First-principles data

an isolated pair of neutral Pd and Hf atoms, lowest electronic state found, head-on collision, by centre-of-mass energy by scalar-relativistic MP2 (remark: not checked against measurements) -> apsis of the collision at 300 eV 0.940 angstrom, apsis of the collision at 1000 eV 0.716 angstrom, apsis of the collision at 3000 eV 0.529 angstrom
isolated neutral Zr–Nb diatomic system, lowest state found, impact parameter b = 0, vs. E_cm by scalar-relativistic Hartree-Fock (remark: not checked against measurements) -> apsis of the collision at 3 eV 1.896 angstrom, apsis of the collision at 10 eV 1.633 angstrom, apsis of the collision at 30 eV 1.408 angstrom, apsis of the collision at 100 eV 1.147 angstrom, apsis of the collision at 300 eV 0.911 angstrom, apsis of the collision at 1000 eV 0.658 angstrom
an isolated pair of neutral La and Hg atoms, lowest electronic state found, head-on collision, by centre-of-mass energy by scalar-relativistic PBE0 (remark: not checked against measurements) -> apsis of the collision at 1000 eV 0.784 angstrom, apsis of the collision at 3000 eV 0.577 angstrom
isolated neutral F–Ga diatomic system, lowest state found, impact parameter b = 0, vs. E_cm by scalar-relativistic r2SCAN (remark: not checked against measurements) -> apsis of the collision at 1 eV 1.294 angstrom, apsis of the collision at 3 eV 1.256 angstrom, apsis of the collision at 10 eV 1.164 angstrom, apsis of the collision at 30 eV 1.024 angstrom, apsis of the collision at 100 eV 0.820 angstrom, apsis of the collision at 300 eV 0.604 angstrom
an isolated pair of neutral P and Sb atoms, lowest electronic state found, head-on collision, by centre-of-mass energy by scalar-relativistic Hartree-Fock (remark: not checked against measurements) -> apsis of the collision at 1 eV 1.917 angstrom, apsis of the collision at 3 eV 1.802 angstrom, apsis of the collision at 10 eV 1.610 angstrom, apsis of the collision at 30 eV 1.374 angstrom, apsis of the collision at 100 eV 1.064 angstrom, apsis of the collision at 300 eV 0.810 angstrom
isolated neutral Ca–Sn diatomic system, lowest state found, impact parameter b = 0, vs. E_cm by scalar-relativistic LDA (remark: not checked against measurements) -> apsis of the collision at 1000 eV 0.601 angstrom, apsis of the collision at 3000 eV 0.4097 angstrom
an isolated pair of neutral B and Pd atoms, lowest electronic state found, head-on collision, by centre-of-mass energy by scalar-relativistic Hartree-Fock (remark: not checked against measurements) -> apsis of the collision at 1 eV 1.413 angstrom, apsis of the collision at 3 eV 1.328 angstrom, apsis of the collision at 10 eV 1.173 angstrom, apsis of the collision at 30 eV 0.996 angstrom, apsis of the collision at 100 eV 0.789 angstrom, apsis of the collision at 300 eV 0.589 angstrom
an isolated pair of neutral Si and Se atoms, lowest electronic state found, head-on collision, by centre-of-mass energy by scalar-relativistic ωB97M-V (remark: not checked against measurements) -> apsis of the collision at 1 eV 1.570 angstrom, apsis of the collision at 3 eV 1.524 angstrom, apsis of the collision at 10 eV 1.409 angstrom, apsis of the collision at 30 eV 1.226 angstrom, apsis of the collision at 100 eV 0.950 angstrom, apsis of the collision at 300 eV 0.711 angstrom
isolated neutral Sr–Sn diatomic system, lowest state found, impact parameter b = 0, vs. E_cm by scalar-relativistic MP2 (remark: not checked against measurements) -> apsis of the collision at 1000 eV 0.693 angstrom, apsis of the collision at 3000 eV 0.4865 angstrom
isolated neutral C–La diatomic system, lowest state found, impact parameter b = 0, vs. E_cm by scalar-relativistic CCSD(T) (remark: not checked against measurements; less sure, as one determinant describes the pair poorly) -> apsis of the collision at 30 eV 1.124 angstrom, apsis of the collision at 3000 eV 0.2801 angstrom
isolated neutral Cu–I diatomic system, lowest state found, impact parameter b = 0, vs. E_cm by scalar-relativistic r2SCAN (remark: not checked against measurements) -> apsis of the collision at 1 eV 1.777 angstrom, apsis of the collision at 3 eV 1.703 angstrom, apsis of the collision at 10 eV 1.549 angstrom, apsis of the collision at 30 eV 1.345 angstrom, apsis of the collision at 100 eV 1.094 angstrom, apsis of the collision at 300 eV 0.874 angstrom
an isolated pair of neutral Zn and Rh atoms, lowest electronic state found, head-on collision, by centre-of-mass energy by scalar-relativistic MP2 (remark: not checked against measurements) -> apsis of the collision at 1 eV 1.826 angstrom, apsis of the collision at 3 eV 1.726 angstrom, apsis of the collision at 10 eV 1.545 angstrom, apsis of the collision at 30 eV 1.324 angstrom, apsis of the collision at 100 eV 1.067 angstrom, apsis of the collision at 300 eV 0.834 angstrom